DFT results

PbCO3 in R3m / DFT-r2SCAN / high-frequency relative permittivity 4.08
Li3NiMn2F12 in I41md / DFT-HSE06 / V/N 10.9 Å3/atom
LiEuAs in P63/mmc / r2SCAN+rVV10 / B_0 46 GPa
PdS2Cl6 in C2/m / r2SCAN+rVV10 / ΔH_f -0.40 eV/atom
Ra3TiS5 in I4/mcm / r2SCAN+rVV10 / mass density 5.59 g cm⁻³ / energy above the lowest-energy combination of other phases -14 meV atom⁻¹ / cohesive energy (E_coh) 4.97 eV/atom
BiGaO3 in R3c / r2SCAN+rVV10 / mass density 9.05 g cm⁻³ / cohesive energy (E_coh) 4.52 eV/atom
LiMgAgC4 in C2 / DFT-r2SCAN / mass density 2.98 g cm⁻³ / cohesive energy (E_coh) 4.85 eV/atom
NaB2F7 in C2 / DFT-r2SCAN / ΔH_f -3.11 eV/atom